{"formula": "InGaZnO4", "sg": "P2/m", "case": "Al on Zn's site next to interstitial O, Ga and Zn ordered in rows, charge 0, spin 1/2, about C1 symmetry, nucleus: O with 1 Al at 1.79 Å, 1 Ga at 1.82 Å and 1 O at 2.05 Å, part of the defect and with the most spin", "xc": "DD-PBE0 on HSE06 geometries", "remark": "this charge is never the stable one", "isotropic ¹⁷O hyperfine coupling a [MHz]": -61.5, "axial ¹⁷O hyperfine coupling b (A∥ = a + 2b) [MHz]": -87.2, "quadrupole coupling eQVzz/h of ¹⁷O [MHz]": -8.42, "net spin on the atom (in its Voronoi cell) [electrons]": 0.524}
{"formula": "monoclinic hafnia", "case": "Sn–vacancy complex (SnHf–VO), charge +1, spin 1/2, on the O site with 3 Hf at a mean 2.08 Å, about C1 symmetry, nucleus: O with 3 Hf at 2.12 to 2.23 Å and 1 Sn at 2.27 Å, 2.27 Å from the atom with the most spin", "xc": "r²SCAN on HSE06 geometries", "remark": "this charge is never the stable one; in a test radical the isotropic part was over 25% off the all-electron value", "isotropic ¹⁷O hyperfine coupling a [MHz]": -38.6, "axial ¹⁷O hyperfine coupling b (A∥ = a + 2b) [MHz]": -6.95}
{"formula": "alpha-quartz SiO2", "sg": "P3221", "case": "interstitial Pt, charge +1, spin 1/2, about C2 symmetry, nucleus: O with 2 Si at 1.63 to 1.64 Å, 2.52 Å from the atom with the most spin, mean of 2 alike", "xc": "HSE06", "isotropic ¹⁷O hyperfine coupling a [MHz]": -32.5, "axial ¹⁷O hyperfine coupling b (A∥ = a + 2b) [MHz]": -8.59, "quadrupole coupling eQVzz/h of ¹⁷O [MHz]": -5.30, "field-gradient asymmetry η": 0.28, "net spin on the atom (in its Voronoi cell) [electrons]": 0.055, "net s spin on the atom (in its PAW sphere) [electrons]": 0.004}
{"formula": "HfZrO4", "sg": "Pc", "case": "Ge on Hf's site, polar orthorhombic phase, Hf and Zr in alternate (001) planes, charge +1, spin 1/2, about C1 symmetry, nucleus: O with 2 Hf at 2.05 to 2.13 Å and 1 Zr at 2.17 Å, 4.99 Å from the atom with the most spin", "xc": "HSE06", "isotropic ¹⁷O hyperfine coupling a [MHz]": -2.87, "axial ¹⁷O hyperfine coupling b (A∥ = a + 2b) [MHz]": -2.92, "quadrupole coupling eQVzz/h of ¹⁷O [MHz]": 1.16, "field-gradient asymmetry η": 0.53, "net spin on the atom (in its Voronoi cell) [electrons]": 0.016, "net p spin on the atom (in its PAW sphere) [electrons]": 0.015}